Within rev-vdW-DF2, Ru(CH2CHCHCH2)(PhEt) adsorbed on Ru(0001) precovered with 7.5 CO per nm² (1.59 nm² cell, PhEt: ethylbenzene) (remark: this method missed its lab check on clean surfaces; an adsorbate's ring lies on the surface, and has nearly left its metal; an adsorbed state may be short-lived; a bond is so stretched that an adsorbate may be little more than its pieces) is found to have a ΔΔE_ads vs. clean surface (positive = weaker binding) of 1.36 eV. adsorbed WO₂Cl₂ on tetragonal WSi₂(112) (Si termination, 5.6 I/nm² preadsorbed) (cell cross-section 1.24 nm^2) was studied in r2SCAN+rVV10//rev-vdW-DF2 (remark: the same calculation in rev-vdW-DF2 missed its lab check on clean surfaces; the surface itself rearranges; the layer rearranges into a lower form than its reference; an adsorbed state may be short-lived; it may split as it lands; may include a further rebuilding of the surface), where its ΔΔE_ads vs. clean surface (positive = weaker binding) equals 1.64 eV.